Computed values

formula & space group & system & functional & result \\
\hline
YSc2In3Te6 & C2/m & I substituting for Te (site 1 of 2), 1 in 18 & r2SCAN meta-GGA & calculated occupied-unoccupied gap 0.000 eV \\
Ga$_{2}$Ge$_{2}$O$_{7}$ & C2/m & indium substituting for germanium ($\mathrm{In_{Ge}}$), 1 in 6 & HISS & calculated occupied-unoccupied gap 2.876 eV; total magnetic moment per cell 1 μ_B; maximum atom-resolved spin moment 0.800 μ_B \\